| Compound | Symmetry | Case | Method | Remark | Result |
|---|---|---|---|---|---|
| reaction cyclo[CH2CH2CH2CHCHCH]* → chd* + H* on Si-terminated C49-TiSi2(021) (axes a < c < b) | - | chd: 1,3-cyclohexadiene | rev-vdW-DF2 | not checked against measurements; the surface itself rearranges | reaction energy E_rxn, non-interacting separate adsorbates 0.17 eV |
| HfO2/SiO2 on Si(110) | - | Si dangling bond (backed by three Si, a centre of the Pb family) near the interface, 0.7 Å into the Si from interface 1, the upper (110) face of Si against SiO2, total charge 0, reaction: Si• + H2 → Si-H + H | HISS | one path at one site in one model; an end point may not be fully relaxed; the same calculation in HSE06 missed its lab check | forward reaction barrier 0.98 eV; E_TS − E_FS 0.08 eV; total-energy change from initial to final state 0.90 eV |
| Sn solute at the Σ11 (332)/[1-10] symmetrical tilt grain boundary of bcc Mo | - | one solute atom per 0.93 nm² | RPBE | the same calculation in r2SCAN missed its lab check | solute segregation energy to the lowest-energy site from a substitutional site in bulk Mo (negative if bound) -0.76 eV |
| 4H-SiC | P63mc | Ir on Si's site, on the 2b site with 4 C neighbours at a mean 1.89 Å | r2SCAN with HSE06 band edges | spin-orbit coupling matters here, and is left out; less sure for a partly filled d or f shell; a charge may not be stable; the host's gap may be too narrow | (-1/-2) CTL above the VBM 2.91 eV; (-1/-2) CTL below the CBM 0.23 eV |
| CH2OH* → CHOH* + H* on N/Ti-terminated TiN(100) | - | - | rev-vdW-DF2 | not checked against measurements | reaction energy E_rxn, non-interacting separate adsorbates 1.13 eV |
| gaseous TiHF3⁺ | - | doublet, rearranged, cation of: trifluorohydridotitanium | ωB97X-D3(BJ) | - | Hirshfeld charge on Ti 1.06 e; Hirshfeld charge on H 0.33 e; Hirshfeld q_min(F) -0.18 e; Hirshfeld charge of the most positive fluorine atom -0.02 e; Hirshfeld atomic spin population of titanium 0.98; Hirshfeld atomic spin population of hydrogen 0.00 |
| a free-standing (001) film of 10 cation layers cut from rutile (P42/mnm) TiO2 | - | 2×2 cell, with 4 H2O taken up on each face per 84 Å² cell | PBEsol on r2SCAN+rVV10 geometries | not checked against measurements; sensitive to the arrangement of H | magnitude of the vacuum potential step across the slab 0.01 eV |
| the gas-phase dissociation TaFCl4 → TaFCl3 + Cl | - | - | PBE0-D3(BJ)//ωB97X-D3(BJ) | not checked against measurements | BDE(0 K) 3.83 eV |
| interstitially incorporated Rh in amorphous Ta40W35Si25 | - | relaxed from the largest voids, mean over sites | DFT-r2SCAN | not checked against measurements; a learned potential made the glass; the glass settled further at some sites | solution energy with respect to elemental bulk Rh -0.50 eV |
| F migration toward the interior of IrAl at its Al/Ir-terminated (110) facet | - | 2.0 F atoms/nm², from its most stable site up to 2.15 Å deep to that 2.15 to 4.3 Å deep | RPBE on rescaled rev-vdW-DF2 geometries | not checked against measurements; a whole plane shifted sideways, so it may depend on the slab's size | overall energy barrier without zero-point correction 0.68 eV |
| amorphous mixed oxide of indium, gallium and zinc in the atomic proportions 1:1:2 | - | O atom (bonded to 1 In, 1 Ga and 1 Zn; 3.56 Å from the defect) at interstitial H (charge -1; as a hydroxyl; nearest metals In at 2.5 Å, In at 2.6 Å, Zn at 2.6 Å, Zn at 2.8 Å and In at 2.9 Å) | HSE06 on r2SCAN geometries | such values missed their lab check; a learned potential made the glass; metals trap two of the electrons, and in HSE06 such forms are almost never as stable as charge +1 | oxygen-17 quadrupolar coupling C_Q 4.92 MHz |
| β-Si3N4(0001) (6.0 NH2/nm², 6.0 NH/nm²) | - | F atom (bonded to Ta; accepting an H bond from N; one of 5 alike) of intact adsorbed TaF5, coverage 0.67 per nm² | r2SCAN+rVV10 | - | fluorine–tantalum bond length 1.90 angstrom; H-bond distance as acceptor, measured to the H on the donor N 2.16 angstrom; vertical distance above the highest heavy atom of the adsorbate-free surface 1.8 angstrom |